Calculated properties

## Y6AgZn5 (Cmmm)
r2SCAN results
⟨V_Bader⟩(Y): 17.5 Å^3
⟨V_Bader⟩(Ag): 30.6 Å^3
⟨V_Bader⟩(Zn): 27.7 Å^3

## Ga2ZnCuSr2 (Ibam, no. 72)
r2SCAN results
⟨V_Bader⟩(Sr): 22.2 Å^3
⟨V_Bader⟩(Cu): 17.9 Å^3
⟨V_Bader⟩(Zn): 19.0 Å^3
⟨V_Bader⟩(Ga): 30.9 Å^3

## GaPd2Mg3 (P4/mmm, no. 123)
r2SCAN results
⟨V_Bader⟩(Mg): 5.8 Å^3
⟨V_Bader⟩(Pd): 27.2 Å^3
⟨V_Bader⟩(Ga): 27.5 Å^3

## Be2SnGeP4 (I-4)
r2SCAN results
⟨V_Bader⟩(Be): 2.3 Å^3
⟨V_Bader⟩(Sn): 20.7 Å^3
⟨V_Bader⟩(Ge): 16.4 Å^3
⟨V_Bader⟩(P): 26.9 Å^3